DFT-r2SCAN run on Cr2Co2C [R-3m, No. 166] finished: ΔEf = 0.23 eV atom⁻¹
DFT-r2SCAN run on Mn5Fe [Cm, No. 8], ε_biax = +1.6% in the (100) plane (remark: doubtful) finished: density of states within about 0.2 eV of the Fermi energy = 1.213 states/eV per atom, average in-plane normal stress (+ tensile, − compressive) = 7.862 GPa
rSCAN run on CuGaSi2O6 [R3, No. 146], ε_biax = -2% in the (0001) plane finished: electron effective mass = 0.38 mₑ
optB86b-vdW run on Mg2OS [Pmmn] (remark: doubtful: it includes the strain energy of another functional's geometry) finished: ΔEf = -2.25 eV atom⁻¹
DFT-r2SCAN run on cobalt distannide [I4/mcm, No. 140], ε_biax = +0.8% in the (100) plane finished: density of states within about 0.2 eV of the Fermi energy = 0.468 states/eV per atom, ΔE vs. the undeformed cell = 1.793 meV per atom, average in-plane normal stress (+ tensile, − compressive) = 1.925 GPa
SCAN+rVV10 run on Hf2InSi2 [Immm, No. 71] (remark: doubtful: it includes the strain energy of another functional's geometry) finished: ΔEf = -0.41 eV atom⁻¹
DFT-PBEsol run on ScAlCl6, two-dimensional (2D) nanosheet, ε_biax = +1.5% in plane (remark: doubtful) finished: orientationally averaged effective hole mass (harmonic average) = 1.508 mₑ
N12 run on Sr2BiSbO6 [R-3, No. 148], at p = 12 GPa finished: orientationally averaged effective hole mass (harmonic average) = 1.128 mₑ
PET-MAD-S 1.6 (machine-learned potential) run on BeAg2SnSe4 [I-42m, No. 121] finished: lowest optical phonon frequency at Γ (imaginary shown as negative) = 46.72 1/cm
HSE06+D3 run on LiSbS2 [Pnma, No. 62] finished: theoretical Eg^dir = 2.390 eV, optical transition energy (median) = 5.309 eV
DFT-PBEsol run on Mo3Ga2 [P4/mbm, No. 127] (remark: doubtful: two programs disagree under PBEsol) finished: extinction coefficient k at 589 nm = 2.526, extinction coefficient k at 193 nm = 1.695
vdW-DF3-opt2 run on Hf2ZrS4Te2 [P-3m1, No. 164] finished: volume = 24.5 A^3/atom